Calculated properties

At the GGA-PBEsol level, antipolar orthorhombic (Pbca) ZrO2 doped with 6.25 cat.% Ca, charge-compensated by oxygen vacancies on 3.12% of the O sites (on a (001) polar-phase template at 0% epitaxial strain, in its own energetically favored orientation, one Zr30Ca2O62 quasirandom configuration) (remark: not checked against measurements) shows a shortest edge of the pseudocubic cell of 5.079 Å, a middle edge of the pseudocubic cell of 5.112 Å and a longest edge of the pseudocubic cell of 5.206 Å.

At the HSE level, a Nb–H defect pair (Nb_Zr–H_i) in m-ZrO2 (charge -1, spin 1/2, about C1 symmetry, nucleus: O with 2 Zr at 2.03 to 2.14 Å and 1 Nb at 2.08 Å, 2.08 Å from the atom with the most spin) shows a net p spin on the atom (in its PAW sphere) of 0.005 electrons.